Computed values

Cu2CdSnSe2Te2 (Fmm2) by PET-OMAD-S (machine-learned potential) -> shear modulus (Hill average) 18.46 GPa, Young's modulus (Hill average) 49.70 GPa, Poisson's ratio (Hill average) 0.346, longitudinal speed of sound in a polycrystal 3.615 km/s, transverse speed of sound in a polycrystal 1.754 km/s, elastic Debye temperature 196.4 K
Ir4Sb3AsTe4 (Cm) by MACE-MPA-0 (machine-learned potential) -> shear modulus (Hill average) 65.63 GPa, Young's modulus (Hill average) 167.7 GPa, highest zone-centre vibration of the computed cell 211.5 cm⁻¹, energy of mixing from IrAsTe and IrSbTe in the Pmn21 structure 13.18 meV/atom, Poisson's ratio (Hill average) 0.278, longitudinal speed of sound in a polycrystal 4.527 km/s
Ba2SrCaTa2O9 (P-3m1) by PBEsol -> shear modulus (Hill average) 70.41 GPa, Young's modulus (Hill average) 180.0 GPa, elastic constant C11 224.3 GPa, elastic constant C12 100.3 GPa, elastic constant C13 89.01 GPa, elastic constant C33 213.0 GPa
Hg6S3SeTe2 (P3m1) by PBEsol -> shear modulus (Hill average) 14.24 GPa, Young's modulus (Hill average) 39.00 GPa, elastic constant C11 69.86 GPa, elastic constant C12 42.96 GPa, elastic constant C13 35.65 GPa, elastic constant C33 80.53 GPa